DFT-HSE06 predicts that an interstitial Ti atom in c-BN (zero net charge) (remark: from a small supercell, whose images affect the defect strongly) has a distance from Ti to N (the 4th to 6th nearest N) of 2.04 Å and a stretching force constant between Ti and N (the 4th to 6th nearest N) of 13.7 eV/Å².